Compound; Space group; System; Method; Median velocity of phonons carrying heat along the best-conducting direction [km s⁻¹]; Median lifetime of the phonons responsible for heat conduction along the easiest heat-flow direction [ps]
ZnWN2; P63/mmc; for T = 300 K; DFT-r2SCAN; 2.2; 5.9